Calculated properties

According to r2SCAN on r2SCAN+rVV10 geometries, a surface Hf atom (bonded to 5 F and O, and to N of the adsorbate; 0.1 Å below the adsorbate-free surface's top heavy atom) beside intact adsorbed SiMe3(NMe2) on monoclinic HfO₂(-111) fluorinated to 18.3 F atoms/nm² (coverage 0.76 × 10¹⁴ cm⁻²) (remark: the surface is metastable, as it has a lower form; a bond of the surface opens) has a Bader charge of Hf (ground state) of 2.72 e and a Bader charge of Hf (with the core hole, counting its charge) of 2.88 e. At the r2SCAN level, an In atom (bonded to 6 O; 2.87 Å from the defect) at interstitial H (charge +1; as a hydroxyl; nearest metals Ga at 2.5 Å, Zn at 2.7 Å, In at 2.9 Å, Ga at 3.0 Å and In at 3.0 Å) in amorphous InGaZnO4 of low density (5.24 g/cm³) (remark: such values missed their lab check, which had only other elements; a learned potential made the glass) shows a quadrupole coupling C_Q of ¹¹⁵In of -208 MHz and a field-gradient asymmetry η of 0.88. According to r2SCAN with semicore states, a Ga atom (bonded to 4 O at 1.87 to 1.96 Å) in amorphous multicomponent oxide with In, Ga and Zn cations in a mole ratio of 1:3:2 (quenched structure 2, no defects) (remark: such values missed their lab check; a learned potential made the glass; the sign means little, as η is near 1) has a quadrupole coupling C_Q of ⁷¹Ga of -17.3 MHz. At the r2SCAN+rVV10//rev-vdW-DF2 level, the reaction Ru(CH3NC(CH2)NCH3)(Me-amd)(CO)2* → Ru(Me-amd)(CO)2* + CH3NC(CH2)NCH3* on Ru(10-11) (Me-amd: N,N'-dimethylacetamidinate) (remark: this method puts whole depositions too far uphill) shows a reaction energy (each species adsorbed separately) of -0.78 eV. According to r2SCAN-D4//ωB97X-D3(BJ), the dissociation of gaseous SnH₃(NCO) into SnH₃ and NCO (remark: not checked against measurements) has a bond dissociation energy at 0 K of 3.72 eV. According to ωB97M-V//ωB97X-D3(BJ), gaseous SiF(NMe2) (name: (dimethylamido)fluorosilicon) has a ground-state spin multiplicity of 1. At the ωB97M-V//ωB97X-D3(BJ) level, gaseous Al(iBu)2 (name: diisobutylaluminium) shows a root-mean-square radius of the extra electron's orbital in the relaxed anion of 2.2 Å. At the DD-RSH-CAM level, rhenium substituting for gallium in wurtzite GaN shows a distance from the Re atom to its nearest neighbour, N (charge +4) of 1.80 Å, a displacement of the Re atom from the lattice site (charge +4) of 0.03 Å, a distance from the Re atom to its nearest neighbour, N (charge +3) of 1.86 Å, a displacement of the Re atom from the lattice site (charge +3) of 0.05 Å, a distance from the Re atom to its nearest neighbour, N (charge +2) of 1.91 Å and a displacement of the Re atom from the lattice site (charge +2) of 0.06 Å. According to HSE06-D3(BJ)//r2SCAN+rVV10, the reaction Si2H6(g) → SiH3* + SiH3* (dissociative adsorption; SiH3 goes to the Si atom and SiH3 to the Sn atom) at the two atoms of one dimer (bare Si and bare Sn) on otherwise H-covered Si(001)-2×1 (2.36 nm² cell) (remark: r2SCAN+rVV10 missed its lab check on barriers; one fragment hasn't reached its own site) has an activation barrier (from the adsorbed state) of 0.37 eV, a transition-state energy (relative to the separated reactants) of -0.32 eV and an overall barrier (largest rise from any state to a later one) of 0.37 eV. At the r2SCAN+rVV10 level, the reaction O-H* + MoCl5 → O-MoCl4* + HCl at a full inhibitor layer of 1,2,4-triazole (bound by triazole + OH* → C2H2N3* + H2O; 2.7 per nm²) on amorphous Al₂O₃ surface with an OH density of 7.2 nm⁻² (supercell area of 1.11 nm²) (remark: not checked against measurements; one patch of a glass that a learned potential made; the slab has a lower form) shows a transition-state energy (relative to the separated reactants) of -0.42 eV, an activation barrier (from the adsorbed state) of 1.29 eV, a shift of the transition-state energy by the inhibitor (inhibited less uninhibited surface, each at its best site) of 0.90 eV, a reaction energy (from the separated reactants to the adsorbed products) of -1.31 eV and a reaction energy (from the separated reactants to the separated products) of -0.94 eV. At the rev-vdW-DF2 level, the reaction CH3N(CH)CH3* → CH3N(C)CH3* + H* on Al/Co-terminated CoAl(110) (remark: the saddle is mainly another motion than the bond's breaking) shows a C-H distance in the transition state (breaking bond) of 1.15 Å, a magnitude of the transition state's imaginary frequency (rigid slab) of 324 cm-1, a net Bader charge on the adsorbate in the transition state of -0.73 e and a zero-point correction to the forward barrier of -0.05 eV. According to HSE06-D3(BJ)//r2SCAN+rVV10, the etch step (*O)2Si(CH3)2 + HF(g) + H2O(g) → (*O)SiF(CH3)2 + *OH + H2O(g) (HF breaking the Si-O back bond, with H2O as the proton's relay) on amorphous SiO2 with 4.1 Si-CH3 per nm² (at the Si that starts bonded to O at 1.64, O at 1.65, C at 1.84 and C at 1.85 Å, whose 1.65 Å bond breaks, 1.45 nm² cell) (remark: not checked against measurements; a better way to the gas may need less; may include the release of crowding strain; one patch of a glass that a learned potential made; one site of one small amorphous model) has a desorption energy of the gaseous product of 0.18 eV. According to PBE0-D3(BJ)//ωB97X-D3(BJ), the gas-phase dissociation Si(vinyl)F → SiF + C2H3 (remark: not checked against measurements) has a bond dissociation energy at 0 K of 3.57 eV. According to transition-state theory on HSE06-D3(BJ)//r2SCAN+rVV10, the ligand transfer F* + SiCl2(CH3)2 → Cl* + SiFCl(CH3)2, which hands Cl to the added Al atom (originally bonded to 5 F) on alpha-AlF₃ (01-12) slab with one surplus AlF₃ formula unit on the surface (cell area 1.92 nm²) (remark: r2SCAN+rVV10 missed its lab check on barriers; the barrier may be largely the molecule's release from another site) has a log10 of the rate of crossing the barrier in s⁻¹ (from the gas at 1 Torr, per free site, 150 °C) of -9.2, a log10 of the rate of crossing the barrier in s⁻¹ (from the gas at 1 Torr, per free site, 250 °C) of -7.4, a log10 of the rate of crossing the barrier in s⁻¹ (from the gas at 1 Torr, per free site, 350 °C) of -6.1, a log10 of the rate constant of crossing the barrier in s⁻¹ (from the adsorbed state, 150 °C) of -6.8, a log10 of the rate constant of crossing the barrier in s⁻¹ (from the adsorbed state, 250 °C) of -3.1 and a log10 of the rate constant of crossing the barrier in s⁻¹ (from the adsorbed state, 350 °C) of -0.5. At the PBEsol level, (Sc, F) co-substituted perovskite SrTiO₃ (1 Sc on Ti sites and 1 F on O sites per 8 formula units) (lowest-energy arrangement identified, zero stress, space group Cm (No. 8)) (remark: not checked against measurements) shows a calculated band gap of 1.98 eV. At the r2SCAN+rVV10 level, the reaction Ru(EtCp)(dmpd) → C14H19Ru* + H* (by C-H scission, on the surface's metal atoms; Ru(EtCp)(dmpd) = (2,4-dimethylpentadienyl)(ethylcyclopentadienyl)ruthenium) on bare TiN(100) (1.16 nm² cell) (remark: its electronic state is in doubt) shows a C-H distance at the transition state (a bond that the reaction breaks) of 1.61 Å and a lower bound on the transition state's imaginary frequency of 931 cm-1.